DFT results

## Ge1 Nb2 (space group #140), neutral missing germanium atom, 24-atom simulation cell, Nb-rich chemical potentials
DFT-HSE06 results
remark: doubtful: it includes the strain energy of another functional's geometry
formation energy: 1.80 eV

## Fe1 Ir6 Mo1 (space group #123), neutral missing molybdenum atom, 32-atom cell, chemical potentials of the pure elements
PET-OMat-S (machine-learned potential) results
remark: not the ground state
formation energy: 3.12 eV

## FePt4PdP (space group P4/mmm), neutral O interstitial, 28-atom cell, from the pure elements
DFT-PBEsol results
remark: not the ground state
formation energy: 1.55 eV

## Sc4IrCu2Zn (space group R-3m), neutral Sc vacancy (8-fold site), 32-atom cell, from the pure elements
PET-OMat-S (machine-learned potential) results
formation energy: 2.42 eV

## S3 Se1 Sn1 Zr1 (space group #12), neutral sulfur antisite on the tin site (next to 6 S), 24-atom cell, chemical potentials of the pure elements
DFT-HSE06 results
remark: doubtful: it includes the strain energy of another functional's geometry
formation energy: 3.00 eV

## Pb2Ti4O9F2 (space group C2/m), neutral Pb interstitial, 34-atom cell, from the pure elements
DFT-HSE06 results
remark: doubtful: it includes the strain energy of another functional's geometry
formation energy: 6.06 eV

## Zn3 Zr1 (space group #194), neutral missing zinc atom, 24-atom simulation cell, Zn-rich chemical potentials
DFT-HSE06 results
remark: doubtful: it includes the strain energy of another functional's geometry
formation energy: 1.63 eV

## In4PAsSb2 (space group I-42m), neutral As vacancy, 32-atom cell, from the pure elements
DFT-PBEsol results
remark: doubtful
formation energy: 2.03 eV

## Al1 As2 B5 P4 (space group #156), neutral missing boron atom (site 3 of 5), 36-atom cell, chemical potentials of the pure elements
PET-OMat-S (machine-learned potential) results
formation energy: 2.95 eV

## As4 Ga6 N1 Sb1 (space group #8), neutral gallium self-interstitial, 36-atom cell, chemical potentials of the pure elements
PET-OMat-S (machine-learned potential) results
formation energy: 0.25 eV

## Li2MgZnN2 (space group R3m), neutral Zn vacancy, 24-atom cell, from the pure elements
DFT-HSE06 results
remark: doubtful: it includes the strain energy of another functional's geometry
formation energy: 4.00 eV

## Al1 Au3 Ca2 Ga4 (space group #115), neutral missing gallium atom (site 1 of 3), 30-atom cell, chemical potentials of the pure elements
SevenNet-0 (machine-learned potential) results
formation energy: 0.69 eV

## In6 Ir1 Sr1 (space group #51), neutral strontium antisite on the indium site (site 1 of 5), 32-atom cell, chemical potentials of the pure elements
DFT-PBEsol results
formation energy: 0.74 eV

## C5 Mo1 Ti1 Zr3 (space group #8), neutral molybdenum antisite on the zirconium site (site 1 of 3), 30-atom cell, chemical potentials of the pure elements
DFT-PBEsol results
formation energy: 2.03 eV

## Br6 In1 Na1 Sr2 (space group #146), neutral missing strontium atom (site 2 of 2), 30-atom cell, chemical potentials of the pure elements
DFT-r2SCAN results
remark: doubtful: a reported test of magnetic order or of stability may not show what is said of it
formation energy: 5.72 eV

## In6PSb5 (space group Cm), neutral In vacancy (site 5 of 6), 36-atom cell, from the pure elements
SCAN+rVV10 results
remark: doubtful: it includes the strain energy of another functional's geometry
formation energy: 2.59 eV

## B2 N1 P1 (space group #115), neutral phosphorus antisite on the nitrogen site, 64-atom cell, chemical potentials of the pure elements
DFT-HSE06 results
formation energy: 1.22 eV

## Ag3 Au8 In2 (space group #65), neutral silver antisite on the indium site, 26-atom cell, chemical potentials of the pure elements
rev-vdW-DF2 results
remark: doubtful: it includes the strain energy of another functional's geometry
formation energy: 0.67 eV

## Al2 As1 Ga2 N3 (space group #8), neutral missing gallium atom (site 4 of 4), 32-atom cell, chemical potentials of the pure elements
r2SCAN+SOC results
remark: doubtful: it includes the strain energy of another functional's geometry
formation energy: -0.08 eV

## TiMoN (space group P4/nmm), neutral N vacancy, 24-atom cell, from the pure elements
DFT-PBEsol results
formation energy: 3.11 eV

## Fe1 Mn5 Ni4 (space group #83), neutral iron antisite on the manganese site (8-fold site), 30-atom cell, chemical potentials of the pure elements
r2SCAN+rVV10 results
remark: doubtful: it includes the strain energy of another functional's geometry
formation energy: 0.70 eV

## H2 I2 O3 Pb3 (space group #2), neutral missing iodine atom (1-fold site), 40-atom cell, chemical potentials of the pure elements
DFT-r2SCAN results
formation energy: 2.88 eV

## In2AlP3 (space group Pm), neutral P-on-Al antisite (site 2 of 2), 24-atom cell, from the pure elements
MACE-MPA-0 (machine-learned potential) results
formation energy: 2.40 eV

## C1 N4 V1 Zr4 (space group #1), neutral missing nitrogen atom (site 4 of 4), 30-atom cell, chemical potentials of the pure elements
DFT (LDA) results
remark: doubtful: it includes the strain energy of another functional's geometry
formation energy: 3.99 eV

## Ag5 Mg1 Zn1 (space group #123), neutral silver antisite on the magnesium site, 28-atom cell, chemical potentials of the pure elements
DFT-HSE06 results
remark: doubtful: it includes the strain energy of another functional's geometry
formation energy: 0.55 eV

## Cd3 Mg1 O6 Zn2 (space group #6), neutral missing oxygen atom (site 3 of 6), 24-atom cell, chemical potentials of the pure elements
r2SCAN+D4 results
formation energy: 2.89 eV

## Bi1 Nb2 Pd9 (space group #123), neutral missing palladium atom (site 1 of 4), 24-atom cell, chemical potentials of the pure elements
PET-MAD-S 1.6 (machine-learned potential) results
formation energy: 0.91 eV

## Al1 Cu3 Y2 Zn4 (space group #115), neutral aluminum self-interstitial, 40-atom cell, chemical potentials of the pure elements
r2SCAN+SOC results
remark: doubtful: it includes the strain energy of another functional's geometry
formation energy: 0.62 eV

## ordered Si0.5Ge0.5 (space group #44), neutral missing silicon atom (site 5 of 5), 32-atom simulation cell, Ge-rich chemical potentials
SevenNet-0 (machine-learned potential) results
formation energy: 1.71 eV

## Co2 Sc3 Zn3 (space group #189), neutral zinc antisite on the scandium site, 24-atom cell, chemical potentials of the pure elements
DFT-HSE06 results
remark: doubtful: it includes the strain energy of another functional's geometry
formation energy: 1.10 eV

## Ag2 La1 Sn2 (space group #139), neutral missing tin atom, 25-atom cell, chemical potentials of the pure elements
DFT-r2SCAN results
formation energy: 1.26 eV

## Mg1 S3 Te1 Zn3 (space group #156), neutral tellurium antisite on the sulfur site (site 3 of 6), 48-atom cell, chemical potentials of the pure elements
DFT-HSE06 results
remark: doubtful: it includes the strain energy of another functional's geometry
formation energy: 0.82 eV